Computed values

Cu on Mg's site in MgZnSe2 (space group P-4m2) (an ordered alloy, with the pure elements as reservoirs) was studied in HSE (remark: not checked against measurements), where its formation energy (E$_F$ = E$_g$/2) equals 2.54 eV, its preferred defect charge q with the electron chemical potential at mid-gap equals -1 e, its formation energy in the +1 charge state with the Fermi level at the valence band maximum equals 2.87 eV, its formation energy in the 0 charge state with the Fermi level at the valence band maximum equals 2.92 eV and its formation energy in the -1 charge state with the Fermi level at the valence band maximum equals 4.01 eV.
Within a mean-field microkinetic model on rev-vdW-DF2 (worse than guessing on published processes), thermal ALD of CuAl on Al/Cu-terminated η2-CuAl(001) (axes b < c < a) from Cu(hfac)2, then Al(CH3)3, then H2 (doses: 10 Pa for 2 s then 100 Pa for 10 s then 100 Pa for 10 s, with 5 s purges, hfac: hexafluoroacetylacetonate) (remark: this model missed its lab check; the precursor already loosens a ligand as it lands; the model has no sink for the precursor's carbon, so any that stays limits growth; saturation is unsure, as dense layers rebuild the surface; no growth of CuAl, with solid C favoured; that may be false, as this functional puts deposition too far uphill) is found to have a net areal density of Al atoms added per cycle at 300 °C of 0.021 atoms/nm² and a net areal density of Cu atoms added per cycle at 300 °C of 0.015 atoms/nm².
An O atom (bonded to 2 In and 1 Ga; 3.47 Å from the defect) at interstitial H (charge -1; as a hydroxyl; nearest metals Ga at 2.3 Å, In at 2.6 Å, In at 2.7 Å, Ga at 2.7 Å and Ga at 2.7 Å) in amorphous In-Ga-O with In:Ga = 1:1 was studied in r²SCAN (remark: not checked against measurements; a learned potential made the glass; metals trap two of the electrons, and in HSE06 such forms are almost never as stable as charge +1; includes a lasting rearrangement of the glass; without the cell's charged background, about 0.2 eV higher per unit of positive charge; with the core hole its sign may differ), where its initial-state ΔBE(O 1s) vs. the O mean in the defect-free film equals 0.24 eV and its O 1s binding energy shift without final-state effects, relative to the same atom in the absence of the defect equals 0.34 eV.
Within r2SCAN ΔSCF, an O atom (neighbours Zn at 2.07 Å (which has 4 O), In at 2.12 Å (6 O), In at 2.12 Å (6 O), Zn at 2.18 Å (4 O), Zn at 2.40 Å (5 O); 2.4 Å from the defect) at an O vacancy with one H 2.6 Å away (charge -1; as H on metal; the missing O was bonded to 3 In and 1 Zn; the metals nearest to the vacant site are In at 1.8 Å, Zn at 2.3 Å, In at 2.3 Å, In at 2.6 Å and Zn at 2.8 Å) in a-InGaZnO (In:Ga:Zn = 2:1:3) (remark: not checked against measurements; a learned potential made the glass; it may ionize in a larger cell; metals trap two of the electrons, and in HSE06 such forms are almost never as stable as charge +1; without the cell's charged background, about 0.2 eV higher per unit of positive charge) is found to have a ΔBE(O 1s) relative to the O mean in the defect-free film of -0.57 eV.
Within HSE, an N vacancy with added 2 H near the interface of Si3N4 on the polar faces of GaN (6.0 Å into the GaN from interface 2, the N face, (000-1), of GaN against Si3N4) (remark: one site in one model; not checked against measurements) is found to have a total binding energy with respect to 2 isolated H atoms (positive = stable), with the charge state held at +1 of 4.08 eV, a total binding energy with respect to 2 isolated H atoms (positive = stable), with the charge state held at 0 of 3.80 eV, a total binding energy with respect to 2 isolated H atoms (positive = stable), with the charge state held at -1 of 4.00 eV and a binding energy vs. 2 free H atoms (bound if > 0), Fermi energy at the conduction-band minimum of GaN of 4.00 eV.
An ordered monolayer of the phosphonic acid C11H26NO3P (R-PO(OH)2 → RPO3H* + ½ H2, R = 11-aminoundecyl) on bare TiN(100) (3.2 molecules per nm², 2 per cell) was studied in BEEF-vdW on rev-vdW-DF2 geometries (remark: this kind of calculation missed its lab check; such changes were mostly too negative), where its coating-induced work function change equals -0.22 eV.
Within ωB97X-D3(BJ), the reactant complex of the gas-phase ligand exchange SnH3Cl + BH3 → SnH4 + BH2Cl (singlet) is found to have an interatomic distance R(Sn-Cl) for the bond cleaved during the reaction of 2.33 Å, a MBO(Sn–Cl) for the bond broken during the reaction of 0.95, an interatomic distance R(B-H) for the bond cleaved during the reaction of 1.30 Å, a MBO(B–H) for the bond broken during the reaction of 0.55, a Sn-H internuclear distance for the bond formed in going from reactants to products of 1.89 Å and a Sn-H Mayer bond order (bond formed by the reaction) of 0.40.
Within BEEF-vdW on rev-vdW-DF2 geometries, an ordered monolayer of the phosphonic acid C7H9O3P (R-PO(OH)2 → RPO3H* + H*, R = benzyl, H* on a surface anion) on bare monoclinic ZrO2(-111) (remark: this kind of calculation missed its lab check; at one density or more, a proton has passed between the heads, so the equation gives their average form; at one density or more, protons moved, so the layer isn't quite the equation's product) is found to have a grafting density σ with the lower energy per molecule (tested at 2.25 and 4.51) of 2.25 molecules/nm².
Within optB88-vdW//rev-vdW-DF2, the reaction OH* → H* + O* on Al/Rh-terminated RhAl(110) precovered with 5.9 Al(CH3) per nm² (periodic surface cell of 1.01 square nanometres) (remark: the same calculation in rev-vdW-DF2 missed its lab check on clean surfaces' barriers; the layer rearranges into a higher form than its reference, and a lower one may exist; only an estimate, as no saddle converged) is found to have an E$_{TS}$(covered) − E$_{TS}$(clean), both relative to the gas phase of 0.86 eV.
A surface Ti atom (bonded to 8 Si, and to C and Ru of the adsorbate; level with the adsorbate-free surface's top heavy atom; one of 2 alike) beside intact adsorbed RuCp2 on bare C54-TiSi2(001) (coverage 0.64 per nm²) was studied in RPBE ΔSCF on r2SCAN+rVV10 geometries (remark: its lab check passed, but had no case like this; the thin slab distorts; the surface is metastable, as it has a lower form; partly dissociated, with a bond stretched by over 18%; its calibration, in a metal, may not carry over; a bond of the surface opens), where its Ti 2p3/2 core-level binding energy relative to E$_F$ (calibrated against one experimental peak) equals 453.99 eV.
the first TS of the aqueous Si(OH)F$_2$-OSiH$_3$ + H$_3$PO$_4$ reaction (Si-O bond breaking, cluster model of SiO$_2$) (2 further explicit waters, etchant at 1 mol/L, associative path; at this point: Si-O forms) was studied in B3LYP-D4/C-PCM, where its silicon–oxygen separation along the bond to the leaving group equals 1.621 Å, its imag. freq. (abs. value) equals 119 1/cm, its silicon–oxygen separation along the forming bond equals 2.194 Å and its angle between the forming bond and the leaving-group bond equals 83 deg.
A Ga atom (bonded to 4 O; 3.30 Å from the defect) at an O vacancy holding one H (charge +1; as H on metal; the missing O was bonded to 1 In and 2 Ga; nearest metals Ga at 1.9 Å, In at 2.3 Å, Ga at 2.5 Å, Ga at 2.8 Å and Ga at 3.5 Å) in amorphous In-Ga oxide (In:Ga = 1:2) was studied in LAK on r2SCAN geometries (remark: such values missed their lab check; a learned potential made the glass), where its quadrupole interaction constant C_Q of the ⁷¹Ga nucleus equals 27.7 MHz.
Within LDA on rescaled PBEsol geometries, the (7 $\bar{1}$ 1)-oriented surface of Co (space group Fm$\bar{3}$m, no. 225) (stepped surface with (100) terraces, unreconstructed) (remark: not checked against measurements) is found to have a WF of 5.0 eV.
Within HISS, Au on Hf's site in HfZrO4 (space group Pc) (net spin 1 μB at charge -2 and 0 μB at charge -3) (remark: it has rearranged away from the named sites; one vibration describes it poorly; such barriers missed their lab check, and real ones can be far lower) is found to have a classical activation energy for electron capture at charge -2, from the CC diagram of 0.48 eV and a non-radiative electron-capture barrier by Marcus theory, starting from charge state -2 of 0.08 eV.
the reaction 1/2 [ScBr3]2(g) + 15/2 SiH2I2(g) → ScSi(s) + 5 SiHI3(g) + 3/2 SiBr2(g) + 5 H2(g) was studied in rev-vdW-DF2 (remark: this method missed its lab check, putting depositions too far uphill), where its ΔE$_{el}$ for the reaction equals 3.00 eV, its ΔG$_{rxn}$ (200 °C, each gas at 1 bar) equals 1.12 eV, its ΔG$_{rxn}$ (300 °C, each gas at 1 bar) equals 0.78 eV and its ΔG$_{rxn}$ (400 °C, each gas at 1 bar) equals 0.42 eV.
the gas-phase dissociative electron attachment e⁻ + Co(CO)2(NO)(OH2) → Co(CO)2(NO)⁻ + H2O was studied in CCSD(T)//ωB97X-D3(BJ) (remark: not checked against measurements; some of this molecule's thresholds have a large triples correction), where its thermochemical reaction threshold ΔE(0 K) equals -1.22 eV.
The ligand transfer F* + Al(CH3)3 → CH3* + AlF(CH3)2, which hands CH3 to a top Sc atom (originally bonded to 5 F; already with 1 CH3 in place of as many F) on ScF3(100) at its fivefold site (1.62 nm² cell) was studied in r2SCAN+rVV10 (remark: this method missed its lab check on barriers; a higher saddle may lie on the way; a lower path may exist; the barrier may be largely the molecule's release from another site; the saddle may be that of another motion), where its ΔE‡ relative to the adsorbed state equals 1.49 eV, its E$_{TS}$ − E$_{separated}$ reactants equals -0.45 eV, its backward barrier from the adsorbed product state equals 0.41 eV and its highest overall barrier between any state and a later state, with the desorption step counted equals 3.29 eV.
The lithium-lithium pair (Li$_\text{Mg}$–Li$_\text{Mg}$) in B1 MgO (charge 0, spin 1, about D2h symmetry, nucleus: Li with 4 O at 1.99 to 2.12 Å, part of the defect, 2.38 Å from the atom with the most spin, mean of 2 alike) was studied in DD-PBE0 on HSE06 geometries (remark: HSE06, which gave the structure, may spread the hole too far), where its isotropic hyperfine constant a(⁷Li) equals -2.33 MHz, its anisotropic ⁷Li hyperfine constant b (A∥ = a + 2b) equals -0.92 MHz, its ⁷Li quadrupolar coupling constant C$_Q$ equals -0.10 MHz and its Voronoi atomic spin population ρ equals 0.002 electrons.
Within rev-vdW-DF2, the reaction between adsorbed Al(CH$_3$CH(CH$_2$)CH$_3$)2 and adsorbed NiCl$_2$ yielding Al(CH$_3$CH(CH$_2$)CH$_3$)2Cl and NiCl adsorbates on aluminum-terminated Ni$_2$Al$_3$(10$\bar{1}$1) (remark: this method missed its lab check; a lower path, on which other bonds change too, may exist) is found to have an activation barrier with respect to the separately adsorbed reactants of 0.93 eV.
The reaction N-H* + SiH2Cl2 → N-SiH2Cl* + HCl (first ligand exchange) on Si(100)-(2×1), NH$_2$ + H on every dimer, non-alternating (all NH$_2$ on the same side of the dimer row) (1.18 nm² simulation cell) was studied in HSE06-D3(BJ)//r2SCAN+rVV10 (remark: r2SCAN+rVV10 missed its lab check on barriers; a barrierless path may exist; a lower path may exist; the saddle covers only part of the step), where its transition-state energy relative to the adsorbed state equals 0.22 eV.
The lithium-magnesium pair (Li$_\text{Zn}$–Mg$_\text{Zn}$) in InGaZnO$_4$ (space group P2/m, no. 10) (Ga/Zn order: rows, net charge: 0, spin: 1/2, symmetry: ~C1) was studied in PBEsol on HSE06 geometries, where its spin population summed over all Ga atoms equals -0.01 electrons, its spin population summed over all In atoms equals 0.00 electrons, its spin population summed over all Li atoms equals 0.00 electrons, its spin population summed over all Mg atoms equals 0.00 electrons, its spin population summed over all O atoms equals 0.97 electrons and its spin population summed over all Zn atoms equals 0.04 electrons.
Hf on Al's site next to interstitial H in α-Al2O3 (space group R-3c) (charge +1, spin 1/2, about C1 symmetry, nucleus: Hf with 1 H at 1.92 Å and 6 O at 1.99 to 2.11 Å, part of the defect, 1.92 Å from the atom with the most spin) was studied in DD-PBE0 on HSE06 geometries (remark: this charge is never the stable one; the isotropic part lacks core polarization), where its isotropic hyperfine coupling constant of ¹⁷⁷Hf equals 55.6 MHz and its ¹⁷⁷Hf dipolar HFC A$_{dip}$ (A∥ = A$_{iso}$ + 2A_dip) equals 15.7 MHz.
gaseous WOS2 (name: oxodisulfidotungsten) was studied in G0W0@ωB97X-D3(BJ)//ωB97X-D3(BJ) (remark: not checked against measurements), where its electron binding energy of occupied level 7, numbered downward from the highest with degenerate levels taken together equals 13.5 eV, its electron binding energy of occupied level 8, numbered downward from the highest with degenerate levels taken together equals 13.8 eV, its electron binding energy of occupied level 9, numbered downward from the highest with degenerate levels taken together equals 20.9 eV and its electron binding energy of occupied level 10, numbered downward from the highest with degenerate levels taken together equals 28.5 eV.
Within RPBE, grain boundary diffusion of Mn along the Σ5 (210)[001] symmetric tilt grain boundary in fcc Ir (remark: the same calculation in r2SCAN missed its lab check) is found to have an energy of substitutional Mn relative to the lowest-energy Mn configuration there of 0.00 eV, an energy of the Mn–vacancy complex on Ir sites above the most stable Mn configuration there of 1.15 eV and an excess energy of interstitial or interstitialcy Mn over the most favorable Mn state there of 1.09 eV.